{"compound": "zinc blende indium(III) phosphide", "space_group": "F-43m, cubic", "system": "Mg–Si complex (MgIn–SiIn), charge 0, atom: Mg with 4 P at 2.49 to 2.58 Å, part of the defect", "method": "HSE06 ΔSCF on r2SCAN geometries", "remark": "such values missed their lab check, which had only other elements; one k-point can split like atoms by about 0.3 eV; the frozen core may make Mg's shifts 10 to 20% too large", "Mg 2p BE shift referenced to the magnesium-on-indium defect with charge -1 [eV]": 0.40}